DFT results

C$_5$H$_6$N$_2$O$_5$ in P$\bar{1}$, No. 2 by r2SCAN+rVV10 => m$_h$* (harmonic average over directions) 2.147 m_e
SBr$_3$ in Cm, No. 8 by r2SCAN+D3(BJ) => computed VBM–CBM gap 1.3 eV